Calculated properties

Task: estimate the r2SCAN + SOC result for holes in Ge2As2Te5 [P-3m1, no. 164] (remark: The undoped crystal's own electrons and holes change the coefficient by 10 μV/K or more up to 10¹⁸ per cm³ at 300 K, up to 10¹⁹ at 600 K and up to 10²⁰ at 900 K, and the second set's often at heavier doping and lower temperature too. Those values, of which some even have their sign reversed, hang on the gap, and on giving electrons and holes the same relaxation time. r2SCAN usually makes a gap too narrow. HSE06 gives these bands a gap of 0.37 eV).
Answer: Seebeck coefficient at 900 K (doping 1e+18 per cm³) -11 μV/K and Seebeck coefficient at 900 K (doping 1e+19 per cm³) 17 μV/K